Formula, Symmetry, Case, Method, Remark, Result
TiNb₃C₃, R3m, -, MACE-MPA-0 (machine-learned potential), -, V/N 12.3 Å3/atom
CaCuTeF, P4/nmm, -, SevenNet-0 (machine-learned potential), -, V/N 19.3 Å3/atom
ordered Cd₀.₅Zn₀.₅S₀.₆₂₅Se₀.₃₇₅, R3m, on the lattice of Mg4Zn4S5Se3, HISS, -, theoretical energy gap 2.25 eV
NiCu3In2, P-3m1, "+2.4% biaxial strain in the (10-10) plane, other dimensions held", r²SCAN, without LO-TO splitting, highest-frequency Γ mode without LO–TO splitting 185 1/cm